{"formula": "FeNiF4", "sg": "Cmmm", "xc": "GGA-PBEsol", "remark": "doubtful: the moment doesn't fit the electron count, so bands are partly filled on this k-mesh", "calculated maximum gap around the Fermi energy [eV]": 0.743, "calculated energy of the lowest unoccupied state relative to the highest occupied state [eV]": 0.000}